Calculated properties

DFT-r2SCAN predicts that Ti segregated at the Σ5 (210)[001] symmetric tilt grain boundary in fcc Al (substituting on the most compressed Al site, one solute atom per 0.89 nm²) (remark: this method missed its lab check; may depend on the cell's size) has a segregation energy from a substitutional site in bulk Al (negative if bound) of -0.07 eV.